Formula; Space group; Case; Functional; Remark; Result
Pb1 Te2; I4/mcm, No. 140; -; AM05; -; average DOS within approximately ±0.4 eV of the Fermi level 0.215 states/eV per atom
Fe1 Ga1 Ni1 Ta1; I-4m2, No. 119; -; MS-PBEl; -; "average DOS within approximately ±0.4 eV of the Fermi level 0.327 states/eV per atom; electron spin polarization in an energy window around EF 35.48 %; largest atomic spin magnetic moment 1.390 μB"
Nb2W; C2/m; -; DFT (PBEsol); -; average DOS within approximately ±0.4 eV of the Fermi level 0.938 states/eV per atom
Ba1 Rh6 Si4; P-6m2, No. 187; -; r2SCAN+SOC; -; average DOS within approximately ±0.4 eV of the Fermi level 0.340 states/eV per atom
Pd1 Se1 Te1; P2_1/c, No. 14; ε = +1.6% along [010], all other strain components zero; rVV10; -; "average DOS within approximately ±0.4 eV of the Fermi level 0.596 states/eV per atom; strain-induced change in total energy 2.012 meV/atom; uniaxial stress σ (positive in tension) 1.580 GPa"
ZrZnAlIn; Pmmm; -; DFT-LDA; -; average DOS within approximately ±0.4 eV of the Fermi level 0.284 states/eV per atom
Nb2 S8 Ta1 W1; P3m1, No. 156; -; PBEsol+SOC; -; average DOS within approximately ±0.4 eV of the Fermi level 0.523 states/eV per atom
Cd2 Cu1 Ti2 Zr1; I4/mmm, No. 139; -; AM05; -; "average DOS within approximately ±0.4 eV of the Fermi level 1.194 states/eV per atom; electron spin polarization in an energy window around EF -2.96 %; largest atomic spin magnetic moment 0.579 μB"
Pd2GaAl2; C2/m; -; DFT (r2SCAN); -; average DOS within approximately ±0.4 eV of the Fermi level 0.226 states/eV per atom
Ni1 Pt1 Ru2; P4/mmm, No. 123; -; DFT (r2SCAN); -; "average DOS within approximately ±0.4 eV of the Fermi level 1.471 states/eV per atom; maximum zone-centre phonon frequency ω_max of the modelled cell 246.7 1/cm"
In1 Se4 Ta1; P2/c, No. 13; +1% axial strain in the [100] direction; rev-vdW-DF2; -; average DOS within approximately ±0.4 eV of the Fermi level 0.216 states/eV per atom
Fe3 Os1 Ru2 Ta3 Zn3; Imm2, No. 44; -; hybrid DFT (HSE06); -; "average DOS within approximately ±0.4 eV of the Fermi level 0.306 states/eV per atom; electron spin polarization in an energy window around EF 32.62 %; largest atomic spin magnetic moment 3.095 μB"
Nb4CuAg; P4mm; -; DFT (r2SCAN); -; "average DOS within approximately ±0.4 eV of the Fermi level 0.762 states/eV per atom; maximum zone-centre phonon frequency ω_max of the modelled cell 242.9 1/cm; mixing energy relative to Nb2Cu and Nb2Ag in the P4/nmm structure 9.590 meV/atom"
Au1 Pt3 Ru2 V2; Fmmm, No. 69; -; DFT (r2SCAN); doubtful; "average DOS within approximately ±0.4 eV of the Fermi level 0.821 states/eV per atom; electron spin polarization in an energy window around EF 44.21 %; maximum zone-centre phonon frequency ω_max of the modelled cell 237.5 1/cm; largest atomic spin magnetic moment 1.413 μB"
C1 Mo2; P-3m1, No. 164; -; hybrid DFT (HSE06); -; average DOS within approximately ±0.4 eV of the Fermi level 0.395 states/eV per atom
Mg4Mn4Si3Ge; I4mm; -; hybrid DFT (HSE06); not the ground state; "average DOS within approximately ±0.4 eV of the Fermi level 0.281 states/eV per atom; electron spin polarization in an energy window around EF -17.43 %; largest atomic spin magnetic moment 4.161 μB"
Pd2 V3; I4/mmm, No. 139; -; DFT (r2SCAN); -; "average DOS within approximately ±0.4 eV of the Fermi level 0.852 states/eV per atom; maximum zone-centre phonon frequency ω_max of the modelled cell 329.2 1/cm"
C1 O1 Ti8; Fm-3m, No. 225; -; hybrid DFT (HSE06); -; "average DOS within approximately ±0.4 eV of the Fermi level 0.746 states/eV per atom; Hill-averaged shear modulus GH 89.46 GPa; VRH Young's modulus 227.5 GPa; maximum zone-centre phonon frequency ω_max of the modelled cell 649.5 1/cm; mixing energy relative to Ti4O and Ti4C in the Pm-3m structure -31.38 meV/atom; Poisson's ratio from the Hill-averaged bulk and shear moduli 0.272"
As2 La3 Se1; C2/m, No. 12; -; hybrid DFT (HSE06); -; average DOS within approximately ±0.4 eV of the Fermi level 0.279 states/eV per atom
Al2 Co1 Ti2; P-1, No. 2; -; DFT (r2SCAN); -; average DOS within approximately ±0.4 eV of the Fermi level 0.844 states/eV per atom
Nb2 Ru1; P4/mmm, No. 123; -; HISS; -; average DOS within approximately ±0.4 eV of the Fermi level 0.459 states/eV per atom
Ta1 W3; R-3m, No. 166; in the W3Fe lattice; vdW-DF; -; average DOS within approximately ±0.4 eV of the Fermi level 0.374 states/eV per atom
Ta2NbRu6Pt3; C2/m; at 2 GPa; DFT (r2SCAN); -; average DOS within approximately ±0.4 eV of the Fermi level 0.674 states/eV per atom
Zr6InGa2N3; C2/m; on the lattice of Zr6AlGa2N3; DFT (PBEsol); -; average DOS within approximately ±0.4 eV of the Fermi level 0.382 states/eV per atom